DFT results

Sr6SbP3 in P2_1/m, no. 11 was studied in DFT (r2SCAN), where its band gap Eg neglecting spin-orbit coupling (r2SCAN) equals 1.14 eV.
Ba2Rh2Zn3 in C2/m was studied in DFT (r2SCAN), where its E_form equals -0.4 eV atom⁻¹.
the cerium silver silicide CeAgSi2 in Cmcm, no. 63 was studied in DFT (r2SCAN), where its density ρ equals 6.40 g/cm^3.
Within DFT (r2SCAN), intermetallic LaIrGa in P-62m, no. 189 is found to have a magnitude of CQ(Ga) of 23.6 MHz and a maximum gallium nuclear quadrupole resonance (NQR) frequency of 13.2 MHz.
Within DFT (r2SCAN), the barium gadolinium tungsten oxide Ba6Gd2W3O18 in R-3m, no. 166 is found to have a W 5d orbital occupancy per atom of 3.1, a VBM-referenced center of mass of the occupied W 5d partial DOS of -4.06 eV, an O 2p orbital occupancy per atom of 5.0 and a VBM-referenced center of mass of the occupied O 2p partial DOS of -2.06 eV.
Within r2SCAN+U, the calcium cobalt fluoride Ca2CoF6 in P2_1/c, no. 14 is found to have a spin splitting between the valence band edges of 0.75 eV and a spin splitting between the conduction band edges of 1.19 eV.
Within DFT (r2SCAN), the hafnium zirconium titanium nitride HfZr2TiN in P4/mmm, no. 123 is found to have a mean atoms-in-molecules (AIM) charge on Hf of -0.48 e, a mean atoms-in-molecules (AIM) charge on Zr of 0.83 e, a mean atoms-in-molecules (AIM) charge on Ti of 0.82 e and a mean atoms-in-molecules (AIM) charge on N of -1.99 e.
intermetallic La2YAg6 in P6/mmm, no. 191 was studied in DFT (r2SCAN), where its mean La Bader volume equals 23.1 Å³, its mean Y Bader volume equals 17.6 Å³ and its mean Ag Bader volume equals 25.0 Å³.
CuFe3Cr8S16 in R3m was studied in DFT (r2SCAN), where its average volume per atom equals 17 Å3/atom.
Within DFT (r2SCAN), intermetallic Ti5InGa3 in P6_3/mcm, no. 193 is found to have a stiffness coefficient c11 of 196 GPa, a stiffness coefficient c12 of 115 GPa, a stiffness coefficient c13 of 51.1 GPa, a stiffness coefficient c33 of 245 GPa and a stiffness coefficient c44 of 59.7 GPa.
intermetallic Ca2Ag4In5 in Immm, no. 71 was studied in DFT (r2SCAN), where its resistivity–mean free path product along the worst axis equals 19.1 ×10⁻¹⁶ Ω m².
Within r2SCAN+rVV10, Na3SrEu2Sb2As in Amm2, no. 38 is found to have a N(EF) of 0.015 per eV per atom.
K2NaInH6 in Fm-3m was studied in DFT (r2SCAN), where its H 1s orbital occupancy per atom equals 1.4 and its VBM-referenced center of mass of the occupied H 1s partial DOS equals -2.19 eV.
intermetallic Hf2Ga2Al3 in C2/m, no. 12 was studied in DFT (r2SCAN), where its stiffness coefficient c44 equals 110 GPa, its stiffness coefficient c55 equals 74.2 GPa, its stiffness coefficient c66 equals 84.2 GPa, its stiffness coefficient c15 equals 7.7 GPa, its stiffness coefficient c25 equals -2.2 GPa and its stiffness coefficient c35 equals -6.4 GPa.
Within DFT (r2SCAN), Ag2AsPSe4 in P1, no. 1 is found to have a band gap Eg neglecting spin-orbit coupling (r2SCAN) of 1.66 eV.
FeMoO4 in P21/c was studied in r2SCAN+U, where its magnetization M equals 0.0 Bohr magnetons per atom.
the yttrium rhodium zinc germanide Y2Rh4ZnGe3 in P-4m2, no. 115 was studied in DFT (r2SCAN), where its bare intraband plasma frequency ħω_p equals 3.97 eV, its lowest of the three principal unscreened plasma energies equals 3.10 eV, its lowest plasmon energy ħω_pl equals 15.24 eV, its −ε1/ε2 at 633 nm equals 0.11, its fraction of incident sunlight absorbed by an opaque specimen equals 41 % and its visible light transmittance of a 10 nm film equals 28 %.
the gold bismuth antimonide Au2BiSb in R-3m, no. 166 was studied in hybrid DFT (HSE06), where its calculated energy gap including spin-orbit interaction equals 0.00 eV.
Within DFT (r2SCAN), intermetallic Cr2FePd8 in C2/m, no. 12 is found to have a maximum spin moment within an atomic sphere of 3.56 Bohr magnetons.
C20H24CdCl2N4O10 in P-1, no. 2 was studied in r2SCAN+rVV10, where its N 2p orbital occupancy per atom equals 3.2, its VBM-referenced center of mass of the occupied N 2p partial DOS equals -5.12 eV, its H 1s orbital occupancy per atom equals 0.7, its VBM-referenced center of mass of the occupied H 1s partial DOS equals -5.99 eV, its Cd 4d orbital occupancy per atom equals 10 and its VBM-referenced center of mass of the occupied Cd 4d partial DOS equals -6.89 eV.
C15H9I2N in P-1, no. 2 was studied in r2SCAN + spin-orbit coupling, where its valence-band spin-splitting energy equals 0.00 meV, its VB spin-splitting coefficient α equals 0.00 eV Å, its spin-orbit-induced spin splitting in the conduction band equals 0.00 meV and its k-linear conduction-band spin-splitting coefficient equals 0.00 eV Å.
Within r2SCAN+rVV10, Ca4AlN in Cmcm (remark: elastically unstable) is found to have a density ρ of 2.15 g/cm^3.
YZr2Pt9 in P4/mmm was studied in DFT (r2SCAN), where its resistivity–mean free path product along the worst axis equals 29.5 ×10⁻¹⁶ Ω m².
RbAgScBr5 in C2/c was studied in r2SCAN+rVV10, where its electron effective mass at 2° from the normal to the ab plane equals 0.86 m₀, its electron m* (∥ b) equals 2.3 m₀ and its conduction-band effective mass at 2° from the a axis equals 2.5 m₀.
Within DFT (r2SCAN), the barium cobalt silicide BaCoSi2 in R-3m, no. 166 is found to have a Ba 5d partial density of states at the Fermi level per eV per Ba atom of 0.59, a Co 3d partial density of states at the Fermi level per eV per Co atom of 0.40 and a Si 3p partial density of states at the Fermi level per eV per Si atom of 0.23.
intermetallic NiPd2Pt in P4mm, no. 99 was studied in DFT (r2SCAN), where its density of states at the Fermi energy including spin-orbit interaction equals 0.76 per eV per atom.
Y8Ga3Te4S in R-3m, no. 166 was studied in r2SCAN+rVV10, where its Y 4d partial density of states at the Fermi level per eV per Y atom equals 0.55, its Ga 4s partial density of states at the Fermi level per eV per Ga atom equals 0.002, its Ga 4p partial density of states at the Fermi level per eV per Ga atom equals 0.60, its Te 5s partial density of states at the Fermi level per eV per Te atom equals 0.004, its Te 5p partial density of states at the Fermi level per eV per Te atom equals 0.067 and its S 3p partial density of states at the Fermi level per eV per S atom equals 0.019.
Within DFT (r2SCAN), FeCo3 in Imma is found to have an interband ε2 at 0.5 eV of 54, an interband ε2 at 0.75 eV of 30, an interband ε2 at 1 eV of 16, an interband ε2 at 1.25 eV of 12, an interband ε2 at 1.5 eV of 11 and an interband ε2 at 2 eV of 15.
PtPS in P213 was studied in DFT (r2SCAN), where its lightness (L*) equals 60, its a* coordinate in CIELAB color space equals -11, its CIELAB yellow-blue coordinate b* equals -11 and its chroma C* equals 16.
the titanium copper zinc carbide Ti4CuZnC2 in P-6m2, no. 187 was studied in DFT (r2SCAN), where its magnetization M equals 0.0 Bohr magnetons per atom.
intermetallic SrPt2Al2 in I4/mmm, no. 139 was studied in DFT (r2SCAN), where its mean atoms-in-molecules (AIM) charge on Sr equals 1.41 e, its mean atoms-in-molecules (AIM) charge on Pt equals -2.61 e and its mean atoms-in-molecules (AIM) charge on Al equals 1.91 e.
the iron silicide Fe2Si in P-3m1, no. 164 was studied in DFT (r2SCAN), where its EFG Vzz (Si) equals 0.79 ×10²¹ V/m² and its silicon electric field gradient (EFG) asymmetry parameter equals 0.00.